First-principles data

Task: estimate the r2SCANh result for Ti substituting for Sb (site 1 of 2) in GeSb2Te4 in R3m (1 in 8) (remark: doubtful: the moment doesn't fit the electron count, so bands are partly filled on this k-mesh).
Answer: calculated width of the largest electronic gap close to E_F 0.287 eV, calculated E_LUMO − E_HOMO 0.000 eV, M_tot per cell 1.5 μB and largest local magnetic moment (spin contribution) 1.109 μB

Task: estimate the r²SCAN result for the (100) surface plane of CaAg₂GeSi in I4mm (film thickness 6.4 Å).
Answer: E_surf 1.07 J/m²

Task: estimate the GAM result for MgHfCd₂ in P4/mmm.
Answer: density of states N(E) averaged over approximately E_F ± 0.4 eV 0.489 states/eV per atom

Task: estimate the r²SCAN result for FrNa₂P in Pmmn.
Answer: cell length a 4.977 angstrom, unit-cell edge length b 7.056 angstrom and c 7.471 angstrom

Q: What does r²SCAN give for Sn_Mg (site 1 of 2) in Mg₃Sc₄Se₈ in C2/m (1 of 6 replaced)?
A: The density of states N(E) averaged over approximately E_F ± 0.4 eV is 0.332 states/eV per atom.

Q: What does PBEsol give for a neutral Cl interstitial in EuCl2 in Pnma (24-atom cell, Eu-rich) (remark: doubtful: the cells may differ in a second way, such as a distortion that only some of them made, so their differences needn't come from the stated change)?
A: The formation energy is 2.64 eV.

Task: estimate the TM result for Mn_V× in Ti₃VMn₄ in P4/mmm (32-atom simulation cell, with respect to the elemental phases) (remark: doubtful: it includes the strain energy of another functional's geometry).
Answer: formation energy 0.61 eV

Q: What does PBEsol give for V_Ru× in BaY₃Ru in P6₃/mmc (30-atom simulation cell, with respect to the elemental phases)?
A: The formation energy is 1.59 eV.

Q: What does r2SCAN+D3(BJ)+SOC give for the (001) surface of Ga2Al5N7 in C2/m (12.8 Å film)?
A: The ionization energy is 5.30 eV.

Task: estimate the PET-OMat-S (machine-learned potential) result for Mg_Cu× (next to 2 Cu and 8 Zn) in MgCu₃Zn₉ in P1̄ (26-atom simulation cell, with respect to the elemental phases).
Answer: formation energy 0.66 eV

Q: What does LDA give for WCoPt2 in Cmcm (remark: doubtful: it includes the strain energy of another functional's geometry)?
A: The ΔE_mix vs. P63/mmc WCo₃ and P63/mmc WPt₃ is 33.43 meV per atom.

Q: What does optB86b-vdW give for Ni_V in VCo₃ in Pm3̄m (1 of 8 replaced) (remark: doubtful)?
A: The density of states N(E) averaged over approximately E_F ± 0.4 eV is 1.181 states/eV per atom, the spin polarization around the Fermi energy is -36.18 %, the M_tot per cell is 17.48 μB and the largest local magnetic moment (spin contribution) is 1.025 μB.

Task: estimate the PBEsol result for the (100) surface plane of TbAg₂Si₂ in I4/mmm (film thickness 4.1 Å).
Answer: density of states N(E) averaged over approximately E_F ± 0.2 eV 1.743 states/eV per atom, spin polarization around the Fermi energy -79.88 % and largest local magnetic moment (spin contribution) 5.783 μB

Task: estimate the PET-MAD-S 1.6 (machine-learned potential) result for a neutral S vacancy (site 2 of 4) in Ta2WVS8 in Imm2 (24-atom cell, from the pure elements) (remark: doubtful: it includes the strain energy of another functional's geometry).
Answer: formation energy 3.47 eV

Q: What does PBEsol give for the (100) surface plane of La₂Cu₂O₅ in C2/m (film thickness 6.1 Å)?
A: The density of states N(E) averaged over approximately E_F ± 0.2 eV is 0.280 states/eV per atom.

Task: estimate the HISS result for the (010) surface plane of TiWO₅ in Cm (film thickness 9.4 Å).
Answer: electron affinity (EA) 4.96 eV